compound, space group, functional, result
GaTh5Se4, I4/m, r²SCAN+rVV10, interband imaginary permittivity ε″ at 3 eV 7.6; interband imaginary permittivity ε″ at 5 eV 6.4
BaLuCuS3, Cmcm, HSE06, calculated minimum direct band gap 2.32 eV; calculated E_g (with SOC) 2.07 eV
Ru4AgGa5, P4/mmm, r2SCAN, d_NN(Ru–Ga) 2.51 angstrom; d_NN(Ag–Ga) 2.80 angstrom
RbNpI2Br6, P-1, r²SCAN+rVV10, hole mass 17° off [1−11] 7.6 m₀; hole eff. mass (14° from a) 9.6 m₀; hole mass 25° off [011] 36 m₀
La2EuRhPt2Pb3, Amm2, r2SCAN, europium 4f occupation number per atom 6.8; mean energy of the filled europium 4f states measured from the Fermi level -0.31 eV; rhodium 4d occupation number per atom 8.4; mean energy of the filled rhodium 4d states measured from the Fermi level -2.14 eV; platinum 5d occupation number per atom 9.0; mean energy of the filled platinum 5d states measured from the Fermi level -3.17 eV
Cs2Sc2TeSe3, P3m1, r²SCAN+rVV10, mean Bader atomic volume of cesium 35.3 Å^3; mean Bader atomic volume of scandium 11.3 Å^3; mean Bader atomic volume of tellurium 41.7 Å^3; mean Bader atomic volume of selenium 35.5 Å^3
Ca2NiTiO6, R-3, r²SCAN+U, effective mass of electrons in the (001) plane 0.55 m₀; electron effective mass m_e* along the c direction 0.62 m₀
BaIr4Ga6, P-6m2, r2SCAN, cell volume per atom 17.3 Å³/atom
VW2Se4S2, P3m1, r²SCAN+rVV10, vanadium 3d occupation number per atom 3.7; mean energy of the filled vanadium 3d states measured from the Fermi level -2.81 eV; tungsten 5d occupation number per atom 5.0; mean energy of the filled tungsten 5d states measured from the Fermi level -2.95 eV; selenium 4p occupation number per atom 4.2; mean energy of the filled selenium 4p states measured from the Fermi level -3.49 eV
Y5HfAs6, C2/m, r2SCAN, cell volume per atom 23.6 Å³/atom
Ba5Sb2O10, Cmc21, r2SCAN, d_NN(Sb–O) 1.93 angstrom; d_NN(Ba–O) 2.47 angstrom
LaY2ScS6, R3, r²SCAN+rVV10, mean Bader charge on lanthanum atoms 1.95 e; mean Bader charge on yttrium atoms 2.05 e; mean Bader charge on scandium atoms 1.91 e; mean Bader charge on sulfur atoms -1.33 e
AlB2-type YbSi2, -, r2SCAN, resistivity–mean free path product along the worst axis 22.8 ×10⁻¹⁶ Ω m²
Zn3Al2S6, R3, r²SCAN shifted to the HSE06 gap, static refractive index n(0) 2.21; ε_∞ 4.89; refractive index n (λ = 589 nm) 2.29; long-wavelength Δn 0.022; birefringence at a wavelength of 589 nm 0.024; ν_d 22
Sc3Ru2Pd, P4/mmm, r2SCAN, "unscreened Drude ħω_p 4.80 eV; smallest eigenvalue of the unscreened plasma frequency tensor 4.65 eV; localized surface plasmon resonance quality factor −ε_1/ε_2 at 633 nm 0.11; opaque-surface solar absorptance α_sol 42 %; VLT (10 nm film) 35 %; mean ε2 over 800–2500 nm (interband only, no Drude term) 31"
NpTaO4, P2/c, r2SCAN, d_NN(Ta–O) 1.88 angstrom; d_NN(Np–O) 2.38 angstrom